Calculations on Be3HgZn3S7 in R3m with DFT-HSE06 yield a volume of 18.2 Å³/atom.

With DFT-PBEsol, we obtain for Ta2NiSi2 in P4/mbm a volume of 14.1 Å³/atom.